Hg1 Te5 Zn4 in I-4m2, #119 by r2SCAN+SOC -> volume 29.8 Å3/atom
ZnGa in R-3m by DFT (LDA) -> volume 15.5 Å3/atom